{"compound": "diamond cubic Si", "system": "(Vac_Si–Sn_Si) defect complex, charge -1, spin 1/2, about C2h symmetry, nucleus: Si with 3 Si at 2.34 to 2.40 Å and 1 Sn at 2.81 Å, 3.8 Å from the atom with the most spin, mean of 2 alike", "method": "r2SCAN on HSE06 geometries", "remark": "sensitive to the k-mesh", "Voronoi spin population of the atom [electrons]": -0.048}
{"compound": "hexagonal Li2Pd", "space_group": "P6/mmm, hexagonal", "system": "after r2SCAN structural relaxation", "method": "LAK + Boltzmann transport with a constant relaxation time", "remark": "the same calculation in r2SCAN missed its lab check on Hall coefficients for a constant mean free path; the lattice has imaginary phonons at 295 K in one or more functionals; so anisotropic that a polycrystal's value can lie far from the mean", "normal Hall coefficient at 295 K (low field along a, negative for n-type conduction) [×10⁻¹⁰ m³/C]": -0.971, "low-field ordinary RH (295 K, H ∥ c) [×10⁻¹⁰ m³/C]": -0.447, "ordinary RH at 295 K (low-field limit, directional average, negative if electron-like) [×10⁻¹⁰ m³/C]": -0.797}
{"compound": "gaseous BiCl2", "system": "name: bismuth dichloride", "method": "ωB97M-V//ωB97X-D3(BJ)", "proportion of Bi 6p character in the vertically ionised molecular orbital [%]": 80, "proportion of Cl 3p character in the vertically ionised molecular orbital [%]": 18, "hole-orbital RMS radius (vertical ionisation) [Å]": 1.9}
{"compound": "amorphous In-Ga-Zn oxide (In:Ga:Zn = 1:1:4)", "system": "O atom (bonded to 2 In and 2 Zn; 2.80 Å from the defect) at an O vacancy (charge 0; the missing O was bonded to 1 Ga and 2 Zn; nearest metals Zn at 1.5 Å, Ga at 1.6 Å, Zn at 1.8 Å, Zn at 3.4 Å and In at 3.6 Å)", "method": "HSE06 on r2SCAN geometries", "remark": "such values missed their lab check; a learned potential made the glass", "¹⁷O C_Q [MHz]": 0.99}